vdW-DF-C09 gives MnFe2Co(11-20) surface [P-6m2, No. 187] (slab thickness = 7.3 Å) (remark: doubtful) a density of states within about 0.2 eV of the Fermi level of 1.331 states/eV per atom, a spin polarisation near the Fermi level of 0.28 % and a largest spin moment on one atom of 2.669 μB.

HSE gives the (101) surface of NaPoSe2 [I41/amd] (16.0 Å film) (remark: doubtful) a density of states within about 0.2 eV of the Fermi level of 0.261 states/eV per atom.

r²SCAN predicts that Y2Pd2Al [P4/mbm, No. 127] has a density of states within about 0.2 eV of the Fermi level of 0.553 states/eV per atom.

GGA-PBEsol gives CuInGa3(010) surface [P21/m, No. 11] (slab thickness = 5.8 Å) a density of states within about 0.2 eV of the Fermi level of 0.406 states/eV per atom.

rev-vdW-DF2 gives ZrIr2Zn [Fm-3m] a density of states within about 0.2 eV of the Fermi level of 0.124 states/eV per atom.

r²SCAN gives Ra2Sn(311) surface [Fm-3m, No. 225] (slab thickness = 10.2 Å) a density of states within about 0.2 eV of the Fermi level of 0.920 states/eV per atom.

optB88-vdW predicts that the (100) surface of Mg5In2Ga [I4/mmm] (11.1 Å film) (remark: doubtful) has a density of states within about 0.2 eV of the Fermi level of 0.435 states/eV per atom.

GGA-PBEsol predicts that Ag(311) surface [Fm-3m, No. 225] (slab thickness = 15.9 Å) has a density of states within about 0.2 eV of the Fermi level of 0.278 states/eV per atom.

r²SCAN gives MgSc6Ir5(001) surface [Immm, No. 71] (slab thickness = 13.7 Å) a density of states within about 0.2 eV of the Fermi level of 0.595 states/eV per atom.

OFR2 predicts that Ba2Ca7 [P-31m, No. 162] has a density of states within about 0.2 eV of the Fermi level of 1.335 states/eV per atom.

r²SCAN gives AgInSn(110) surface [F-43m, No. 216] (slab thickness = 7.0 Å) a density of states within about 0.2 eV of the Fermi level of 0.625 states/eV per atom.

r²SCAN gives Mg5Ga2(001) surface [C2/c, No. 15] (slab thickness = 11.3 Å) a density of states within about 0.2 eV of the Fermi level of 0.371 states/eV per atom.